Sr2AuO2Cl (space group R-3m, #166) by DFT-r2SCAN → bulk modulus 55 GPa
Mg2VRh4Al (space group Fd-3m, #227) by DFT-PBEsol → bulk modulus 184 GPa
LiHg2AlO4 (space group P2/c) by DFT-PBEsol → bulk modulus 59 GPa
NaNbO3 (space group P-1, #2) by DFT-r2SCAN → bulk modulus 32 GPa; vs experiment: NaNbO3 (Pbcm): bulk modulus = 157.5 GPa (298 K)
Cr4Si2O9F2 (space group P321) by r²SCAN+U+rVV10 → bulk modulus 70 GPa
Na2Ba3HgPo2Te2 (space group R-3m, #166) by r²SCAN+rVV10 → bulk modulus 28 GPa
PrNiAs2 (space group P4/nmm, #129) by DFT-PBEsol → bulk modulus 99 GPa
hexagonal perovskite BaNiO3 by DFT-r2SCAN → bulk modulus 99 GPa
Li2CaLuMgGaN4 (space group P21/m, #11) by DFT-r2SCAN → bulk modulus 125 GPa
PaPt2In (space group P63/mmc, #194) by DFT-r2SCAN → bulk modulus 166 GPa
LuY2AlO6 (space group P21/c) by DFT-r2SCAN → bulk modulus 186 GPa
Na4Ni7O16 (space group P-1) by r²SCAN+U → bulk modulus 91 GPa
Hg2SnS4 (space group I-4) by r²SCAN+rVV10 → bulk modulus 36 GPa
KAc2Te3 (space group P63/mmc) by r²SCAN+rVV10 → bulk modulus 33 GPa
CuGaAl (space group F-43m, #216) by DFT-r2SCAN → bulk modulus 106 GPa
CsPt5InTe2 (space group P4/mmm, #123) by DFT-r2SCAN → bulk modulus 58 GPa